ReCuAl in P4/nmm by r²SCAN+rVV10 → cell volume per atom 13.1 Å³ per atom
Ge(NH2)2 in Cmc21 by DFT-r2SCAN → cell volume per atom 9.8 Å³ per atom
AgNbCl6 in P1 by r²SCAN+rVV10 → cell volume per atom 25.6 Å³ per atom
Y4SiSb2Br in I4/mmm by DFT-r2SCAN → cell volume per atom 27.9 Å³ per atom